Computed values

GaTe, sheet
functional: rSCAN
electron affinity: 3.75 eV

WS2, ultrathin sheet, εxx = +4.5%, other strain components zero, x ∥ shortest lattice vector
functional: LDA
electron affinity: 4.46 eV